Formula; Symmetry; Method; Result
LaZn2Ga5; Immm; r2SCAN; "La 5d partial density of states at the Fermi level per eV per La atom 0.56; La 4f partial density of states at the Fermi level per eV per La atom 0.14; Zn 3d partial density of states at the Fermi level per eV per Zn atom 0.011; Ga 4s partial density of states at the Fermi level per eV per Ga atom 0.095; Ga 4p partial density of states at the Fermi level per eV per Ga atom 0.19"
Y5CuW8O32; C2; r2SCAN; "W–O nearest-neighbor distance 1.75 Å; Cu–O nearest-neighbor distance 2.13 Å; Y–O nearest-neighbor distance 2.18 Å"
TiNiZnAl; F-43m; r2SCAN; "reflectance trough wavelength 560 nm; minimum reflectance of the dip 42 %"
AgSb4; P21/c; r²SCAN+rVV10; "imaginary part of the interband dielectric function at 0.5 eV 28; imaginary part of the interband dielectric function at 0.75 eV 22; imaginary part of the interband dielectric function at 1 eV 18; imaginary part of the interband dielectric function at 1.25 eV 17; imaginary part of the interband dielectric function at 1.5 eV 17; imaginary part of the interband dielectric function at 2 eV 21"